Computed values

- rubidium hexabromouranate(V) in R3̄: r2SCAN+rVV10 avg. Bader charge (Rb) 0.89 e, avg. Bader charge (U) 2.26 e, avg. Bader charge (Br) -0.53 e
- KAgF3 in Pnma: r2SCAN avg. Bader charge (K) 0.90 e, avg. Bader charge (Ag) 1.23 e, avg. Bader charge (F) -0.71 e
- La₃Mg₂TaO₉ in P2₁/c: r2SCAN avg. Bader charge (La) 2.14 e, avg. Bader charge (Mg) 1.75 e, avg. Bader charge (Ta) 2.97 e, avg. Bader charge (O) -1.43 e
- YScIrAg in F-43m: r2SCAN avg. Bader charge (Y) 1.66 e, avg. Bader charge (Sc) 1.58 e, avg. Bader charge (Ir) -2.24 e, avg. Bader charge (Ag) -1.00 e
- Ba₂MgAl₇ in P4̄m2: r2SCAN avg. Bader charge (Ba) 1.14 e, avg. Bader charge (Mg) 1.39 e, avg. Bader charge (Al) -0.52 e
- Sr₅AgIn₄ in P4/mmm: r2SCAN avg. Bader charge (Sr) 1.28 e, avg. Bader charge (Ag) -1.29 e, avg. Bader charge (In) -1.28 e
- Rh3Zn3Ga in Cmmm: r2SCAN avg. Bader charge (Rh) -0.59 e, avg. Bader charge (Zn) 0.41 e, avg. Bader charge (Ga) 0.53 e
- La₂Au₄Al₃ in Cmce: r2SCAN avg. Bader charge (La) 1.52 e, avg. Bader charge (Au) -1.82 e, avg. Bader charge (Al) 1.41 e